Computed values

H_i at the a-SiO2/a-InGaZnO4 interface (model no. 2), on the a-SiO2 side, 5.0 Å from interface 2, bonds: 1 O at charge +1, 1 Si at charge -1 by r2SCAN meta-GGA (remark: one site in one model; shallow levels aren't counted) => charge state stable throughout the band gap of amorphous InGaZnO4 1 e